Computed values

r2SCAN meta-GGA gives an O atom (bonded to 2 In and 1 Zn; to 3 In and 1 Zn without the defect; 1.89 Å from the defect) at an O vacancy (charge +2; the missing O was bonded to 2 In and 1 Zn; nearest metals In at 2.1 Å, Zn at 2.4 Å, In at 3.0 Å, Zn at 3.0 Å and In at 3.2 Å) in amorphous In-Zn mixed oxide with a molar In-to-Zn ratio of 2:1 (remark: such values missed their lab check; a learned potential made the glass; includes a lasting rearrangement of the glass) a ¹⁷O QCC (C_Q) of 3.40 MHz and an asymmetry η_Q of the quadrupole coupling tensor of 0.16.
r2SCAN ΔSCF on r2SCAN+rVV10 geometries predicts that a surface W atom (bonded to 10 W, and to O of the adsorbate; 0.2 Å above the adsorbate-free surface's top heavy atom) beside reacted WOCl4 (split into ClOW (on W) and 3 × Cl (on W)) on bare W(110) (coverage 0.88 per nm²) (remark: its lab check passed, but had no case like this; other products may be lower) has a BE(W 4f7/2) relative to the Fermi edge with single-line experimental calibration of 31.73 eV, a W 4f7/2 binding energy shift relative to the substrate peak of 0.34 eV, an initial-state part of BE(W 4f7/2) − BE(substrate W 4f7/2) of 0.45 eV and a final-state relaxation term in BE(W 4f7/2) − BE(substrate W 4f7/2) of -0.11 eV.
HSE06 hybrid DFT gives polar orthorhombic (Pca21) HfO2 with Sr on 6.25% of the cation sites and Mo on 6.25% of the cation sites (at zero stress, single quasirandom Hf28Sr2Mo2O64 supercell without domain walls, tensor axes: 1 long axis, 3 along P (P = 0 in fluorite)) (remark: not checked against measurements; uncertain, as one strain is very soft) a 33 component of the piezoelectric strain tensor d of -4.1 pm/V, a 31 component of the piezoelectric strain tensor d of -19.1 pm/V, a 32 component of the piezoelectric strain tensor d of -2.3 pm/V, a 15 component of the piezoelectric strain tensor d of -12.1 pm/V and a 24 component of the piezoelectric strain tensor d of 6.8 pm/V.
PBE0-D3(BJ) on r2SCAN+rVV10 geometries predicts that the reaction Ta-N + H2 → Ta-H + H-N of one molecule with one Ta-N bond in amorphous-phase Ta3N5 (for cleavage of one 2.2 Å bond chosen for its low transition- and final-state energies, with attack on Ta bound to 6 N and the leaving N bridging 3 Ta at 94° and 172° to the cleaved bond) (remark: barely checked against measurements; a learned potential made the glass; probably about 0.2 eV too low, to judge by coupled cluster on molecules; the search is unsure in glasses with a metal; the attacked bond doesn't fully break) has an energy of the activated complex relative to the free gas and the bare glass of 0.55 eV and an activation energy E_a from the lowest-energy pre-reaction state at the bond of 0.29 eV.
r2SCAN+rVV10 gives the reaction O-H* + Si2Cl6 → O-Si(SiCl3)Cl2* + HCl (first ligand exchange; SiCl3 = trichlorosilyl) on GaAs(110) with full OH coverage of the surface Ga sites and full H coverage of the surface As sites (one per site) (slab model with a 1.35 nm² lateral cell) (remark: this method missed its lab check on barriers; a lower path may exist) a barrier height referenced to the adsorbed state of 0.11 eV, an E_TS relative to separated reactants of -0.45 eV, a barrier for the back reaction of the adsorbed products of 0.65 eV and an overall reaction barrier, maximum energy rise from any state to a subsequent state, including product desorption of 0.22 eV.
B2GP-PLYP-D3(BJ)//ωB97X-D3(BJ) gives the gas-phase ion-pair formation e⁻ + Ni(OH)(iPr-amd) → Ni(OH)⁻ + iPr-amd⁺ (rearranged) + e⁻ (iPr-amd: N,N'-diisopropylacetamidinato) (remark: not checked against measurements; a ground state's spin is unsure) a 0 K thermochemical threshold energy of 8.52 eV.
PBEsol on HSE06 geometries predicts that Ni substituting for Y in cubic Y2O3 [Ia-3] (charge -2, spin 1/2, on the Y site with 6 O at a mean 2.28 Å, about C1 symmetry, nucleus: Y with 6 O at 2.22 to 2.33 Å, 3.24 Å from the atom with the most spin) (remark: hardly checked against measurements for such a metal; the isotropic part lacks core polarization) has a ⁸⁹Y Fermi contact coupling a_iso of 2.87 MHz and a ⁸⁹Y dipolar hyperfine coupling constant T (A∥ = A_iso + 2T) of 0.09 MHz.
HSE06 on r2SCAN+rVV10 geometries predicts that polar orthorhombic HfO2 (space group 29) with cation-site Ca at 6.25% and compensating O vacancies on 3.12% of the O sublattice ((001) thin film, in-plane biaxial strain -2%, one Hf30Ca2O62 quasirandom supercell, homogeneous ferroelectric switching with the path passing through the tetragonal polymorph) (remark: not checked against measurements) has an energy barrier for polarization reversal of 55.0 meV per formula unit.
PBEsol on r2SCAN+rVV10 geometries predicts that a (111) superlattice of rock-salt SrO and BaO (2 and 2 cation planes in turn, stress-free, space group R-3m, pseudocubic axes a ≤ b ≤ c) (remark: not checked against measurements) has an average BEC of Sr along a of 2.49 e, an average Born dynamical charge of Sr along b of 2.49 e, a mean Sr Born charge Z* parallel to the c axis of 2.49 e, an average BEC of Ba along a of 2.74 e, an average Born dynamical charge of Ba along b of 2.74 e and a mean Ba Born charge Z* parallel to the c axis of 2.74 e.
rev-vdW-DF2 predicts that the band of the symmetric Si-C stretch of CH3 bonded to Si (the higher in wavenumber of 2 such; one mode per cell) at the reacting site after the step N-H* + SiMe3(NMe2) → N-SiMe3* + HNMe2 on AlN(10-10) slab with a single H adsorbed on every top-layer N and a single NH2 on every top-layer Al (computational cell 0.9 nm² in area) (remark: the product may have lower forms; less sure, as it couples to atoms that were held) has a harmonic vibrational frequency of 625 cm⁻¹.
HSE06 hybrid DFT predicts that Pt substituting for Zr in monoclinic ZrO2 (charge -1, spin 1/2, about C1 symmetry, nucleus: Zr with 7 O at 1.99 to 2.32 Å, 3.97 Å from the atom with the most spin) (remark: this charge is never the stable one) has an atomic spin population (Voronoi partitioning) of 0.014 electrons, a local s-channel spin population (PAW-sphere projection) of 0.002 electrons and a d-projected spin magnetization within the atom's PAW sphere of 0.012 electrons.
HSE06 hybrid DFT predicts that a C vacancy near the interface of Al2O3 on 4H-SiC(0001) (4.0 Å into the 4H-SiC from interface 1, the Si face, (0001), of 4H-SiC against Al2O3, at a site bonded to 4 Si, Fermi level at the VBM of 4H-SiC, against graphite) (remark: one site in one model; not checked against measurements) has a defect formation energy in charge state +2 of 1.62 eV, a defect formation energy in charge state +1 of 3.13 eV, a defect formation energy in charge state 0 of 4.71 eV, a defect formation energy in charge state -1 of 7.49 eV and a defect formation energy in charge state -2 of 10.30 eV.
r2SCAN meta-GGA gives an O atom (bonded to 1 In and 2 Ga; 3.24 Å from the defect) at an O vacancy holding two H (charge +2; as one H on metal and a hydroxyl; the missing O was bonded to 1 In and 2 Ga; nearest metals Ga at 1.8 Å, Ga at 1.9 Å, In at 2.3 Å, Ga at 3.1 Å and Ga at 3.3 Å) in amorphous In-Ga oxide (In:Ga = 1:5) (remark: such values missed their lab check; a learned potential made the glass) a ¹⁷O QCC (C_Q) of 5.13 MHz and an asymmetry η_Q of the quadrupole coupling tensor of 0.84.
r2SCAN meta-GGA predicts that an O atom (bonded to 1 In and 3 Zn at 1.93 to 2.19 Å) in amorphous In-Zn mixed oxide with a molar In-to-Zn ratio of 1:3 (pristine, quenched model 6) (remark: such values missed their lab check; a learned potential made the glass) has a ¹⁷O QCC (C_Q) of 2.93 MHz and an asymmetry η_Q of the quadrupole coupling tensor of 0.57.
HSE06 hybrid DFT predicts that an O vacancy with added NH near the interface of amorphous La2O3 on amorphous SiO2 (0.5 Å into the amorphous La2O3 from interface 1) (remark: one site in one model; the passivant doesn't stay bonded at the defect; its depth differs with its charge) has a spin-only total magnetic moment of the supercell, charge state +3 of 1 μB and a largest atomic Hirshfeld spin population, on N, charge state +3 of 0.54 μB.
harmonic transition-state theory on RPBE//rev-vdW-DF2 gives the reaction SiH3N(CH3)2* → N(CH3)2* + SiH3* on Si-terminated IrSi(011) (axes b < a < c) precovered with 19.1 Ir per nm² (slab area 1.57 × 10⁻¹⁴ cm² per cell) (remark: it may split as it lands; only an estimate, as no saddle converged; may be too fast, as any rise to the separated fragments isn't counted; a reactant or product has no intact minimum; further bonds break past the saddle) a 200 °C forward rate constant, log10(k/s⁻¹) of 9.9, a 300 °C forward rate constant, log10(k/s⁻¹) of 10.3 and a 400 °C forward rate constant, log10(k/s⁻¹) of 10.6.
DFT (PBEsol) predicts that the band of the symmetric C-H stretch of CH3 bonded to Si (3 modes per cell) at the reacting site after the step N-H* + SiMe3(NMe2) → N-SiMe3* + HNMe2 on a-Si3N4 with NH2 and NH surface densities of 4.3 and 4.3 nm⁻² (computational cell 1.2 nm² in area) (remark: not checked against measurements; one small patch, and a learned potential made the glass; the product may have lower forms) has a per-cell infrared absorption intensity for light polarized normal to the surface of 5.4 km/mol.
HSE06-D3(BJ)//r2SCAN+rVV10 with a ωB97M-V cluster correction predicts that the reaction GeH3SiH3(g) + H* → SiH3* + GeH4(g) (exchange with a surface group; the molecule's Si atom gives one of its own H atoms to the leaving group, and takes the surface's) at a surface Si atom on hydrogen-terminated Si(111) surface (simulation box cross-sectional area: 1.15 nm2) (remark: not checked against measurements) has an E_act (adsorbed reactants → TS) of 1.93 eV, a TS energy relative to isolated reactants of 1.63 eV, a transition-state energy relative to the adsorbed products of 2.07 eV and an effective barrier with desorption included (largest climb from any state to a later one along the reaction path) of 1.93 eV.
r2SCAN on HSE06 geometries gives Pt substituting for Ga in zinc-blende GaP [F-43m] (charge -2, spin 1/2, about Cs symmetry, nucleus: Pt with 4 P at 2.32 to 2.33 Å, part of the defect and with the most spin) (remark: transition-metal guests' couplings missed their lab check; much of the isotropic part may be the PAW potential's error; the orbital term is left out, and may be large; in a test radical the isotropic part was over 25% off the all-electron value) an isotropic hfcc for ¹⁹⁵Pt of -71.9 MHz.
r2SCAN+rVV10 gives dicobalt hexacarbonyl tert-butylacetylene adsorbed on amorphous Al2O3 with 7.2 F per nm² (coverage 0.45 per nm², intact) (remark: not checked against measurements; one small patch, and a learned potential made the glass; the surface is metastable, as it has a lower form) an adsorption energy (negative if bound) of -1.33 eV.
HSE06 ΔSCF gives an N atom (bonded to 3 Si at 1.72 to 1.73 Å; 4.5 Å from the defect's centre; 1.0 Å into the amorphous SiO2 from the interface at the Si face (0001) of 4H-SiC) at an O vacancy (charge 0; 3.9 Å into the amorphous SiO2 from the interface at the Si face (0001) of 4H-SiC) in a stack of nitrided SiO2 on the polar faces of 4H-SiC (remark: atoms' shifts narrowly missed their lab check; one small model of the interface) an E_B(N 1s, with defect) − E_B(N 1s, same atom without defect) of -0.03 eV.
DFT (PBEsol) gives the band of the twist of CH2 bonded to two C (mixed with the bend of CH bonded to two C and Ir; wag of CH2 bonded to two C; 5 modes per cell) at the reacting site after the step O-H* + Ir(EtCp)(cod) → O-Ir(cod)* + EtCpH (cod = 1,5-cyclooctadiene) on α-cristobalite SiO2(101) with a single-silanol density of 4.9 nm⁻² (computational cell 1.6 nm² in area) (remark: not checked against measurements; another conformer than in r2SCAN+rVV10; the product may have lower forms; rough, from few k-points) an IR band intensity per simulation cell (sum over both field directions parallel to the surface) of 5.9 km/mol.
r2SCAN meta-GGA predicts that an O vacancy (charge +2) in non-crystalline InGaZnO4 formed by cooling at 3 kelvin per picosecond (remark: not checked against measurements; a learned potential made the glass; with the core hole its sign may differ; some sites aren't minima in HSE06; some sites include a lasting rearrangement of the glass) has a scatter (1σ) of the initial-state O 1s binding-energy shift among 38 sites, each averaged over the O within 4 Å of the defect, relative to the same atoms without it of 0.14 eV.
rev-vdW-DF2 predicts that Al(CH3CH(CH2)CH3)2(CH3O) adsorbed on Al-terminated D023-ZrAl3(110) (remark: some starts fell apart, so it may be short-lived) has a change in zero-point vibrational energy (ZPVE) upon adsorption of 0 eV, a net charge of the adsorbed species by Bader analysis of -1.05 e, a work function change upon adsorption at one adsorbate per 2.45 nm² of -0.35 eV and an upper end of the adsorbate's harmonic vibrational spectrum of 3017 cm⁻¹.
r2SCAN+rVV10 gives one Cl2 molecule in organosilica glass (SiCOH) with equimolar CH3 and Si (model composition Si22C22O33H66) (diffusion bottleneck in a single cell, its center 1.33 Å from the closest atom of the guest-free glass, closest contact d(Cl–H) = 2.53 Å) (remark: not checked against measurements; the glass is a bond-switching model; for the intact gas, which may also react with the glass; a lower path may be missing) a gas permeation barrier, taken as the maximum insertion energy along the easiest path through the glass with respect to the free gas of 0.47 eV, a diffusion barrier (highest point on the lowest-barrier path through the glass, relative to the lowest-energy site) of 0.91 eV and a zero-point contribution to the permeation barrier of 0.03 eV.
r2SCAN+rVV10//rev-vdW-DF2 predicts that CHOH(ads) on CO-precovered Rh(211) with a CO areal density of 9.4 × 10^14 cm⁻² (slab area 1.07 × 10⁻¹⁴ cm² per cell) (remark: the same calculation in rev-vdW-DF2 missed its lab check on clean surfaces; the slab's lower magnetic state isn't used) has a formation energy w.r.t. CH4(g) + H2O(g) + H2(g) of 1.25 eV.
HSE06 on r2SCAN geometries gives a Zn atom (bonded to 4 O at 1.94 to 2.10 Å) in amorphous Ga-Zn mixed oxide with a molar Ga-to-Zn ratio of 2:1 (pristine, quenched model 5) (remark: such values missed their lab check; a learned potential made the glass) a QCC C_Q for Zn-67 of 34.3 MHz.
DFT (PBEsol) predicts that interstitial Pt (Pt_i) diffusion in wurtzite ZnO [P6_3mc] (path: the lowest for long-range travel within one plane, charge +1) (remark: a rival form or path lies close; the supercell may bias an open shell's anisotropy; not checked against measurements) has a biaxial strain sensitivity of the activation energy for migration, (001) plane, tension positive of -34 meV/%, a minimum strain derivative of the migration barrier over orientations, uniaxial stress along [100] (tensile strain positive) of -29 meV/% and a highest change in migration barrier per unit tensile strain over all orientations, uniaxial stress along [100] of 5 meV/%.
r2SCAN on HSE06 geometries gives the complex formed by a P vacancy and N substituting for P in zinc-blende InP [F-43m] (0 charge state, S = 1/2, symmetry close to C1) (remark: this charge is never the stable one) a total spin population on the In atoms of 0.57 electrons, a total spin population on the N atoms of 0.09 electrons and a total spin population on the P atoms of 0.34 electrons.
RPBE//rev-vdW-DF2 predicts that the reaction Si3H8* → SiH3SiHSiH3* + H* on Si-terminated MnP-type RhSi(011) (axes b < a < c) precovered with 4.4 PF3 per nm² (slab area 1.58 × 10⁻¹⁴ cm² per cell) (remark: not checked against measurements; it may split as it lands; an adsorbed state may be short-lived) has a reaction energy for separately adsorbed reactants and products of 1.47 eV.
harmonic transition-state theory on RPBE//rev-vdW-DF2 predicts that the process Hf(NH3)F4(a) → Hf(NH2)(HF)F3(a) at the Hf/N-terminated HfN(100) surface has a 200 °C forward rate constant, log10(k/s⁻¹) of -3.9, a 300 °C forward rate constant, log10(k/s⁻¹) of -1.0, a 400 °C forward rate constant, log10(k/s⁻¹) of 1.0 and a log10 of the reverse rate coefficient in s⁻¹ at 300 °C of 12.4.
RPBE//r2SCAN+rVV10 predicts that the etch step (*NH)(*O)Si(OH)2 + H2O(g) + H2O(g) → (*O)Si(OH)3 + *NH2 + H2O(g) (H2O breaking the Si-N back bond, with a second H2O as the proton's relay; once the site has reacted with 1 H2O) on NH2/OH/NH-terminated a-Si2N2O (1.7, 3.4 and 3.4 groups/nm², respectively) (Si site with initial Si-O bond lengths of 1.62, 1.63 and 1.66 Å and Si-N of 1.71 Å, cleavage of the 1.71 Å bond, 1.18 nm² surface cell) (remark: not checked against measurements; its edge-sharing tetrahedra may be unusually reactive; one patch of a glass that a learned potential made; one site of one small amorphous model; the surface is metastable, as it has a lower form) has a ΣE(isolated products) − ΣE(isolated reactants) of 1.24 eV, an energy change on forming the adsorbed products from the separated reactants of 1.05 eV and a desorption energy of the gas-phase product of 0.20 eV.